crystal; symmetry; system; theory; remark; result
4H-SiC; P6_3mc; nitrogen-on-carbon substitution (site 2 of 2), 6.25% N substitution; r²SCAN; doubtful; "net spin magnetization integrated over the cell 0.188 μ_B; maximum atom-resolved spin moment 0.013 μ_B"
ordered AlSe0.5S0.5; R3m; neutral aluminum vacancy (site 1 of 4), supercell of 32 atoms; r²SCAN+rVV10; doubtful: the moment doesn't fit the electron count, so bands are partly filled on this k-mesh; "net spin magnetization integrated over the cell 0.556 μ_B; maximum atom-resolved spin moment 0.033 μ_B"
InAl3As4; Cm; (010) surface, 4.1 Å film; GGA-PBEsol; -; E_vac − E_CBM 3.8 eV
ZrTiS4; P-3m1; neutral Ti vacancy, 24-atom cell, from the pure elements; PET-OMat-S+D3(BJ) (machine-learned potential); -; defect formation energy 7.6 eV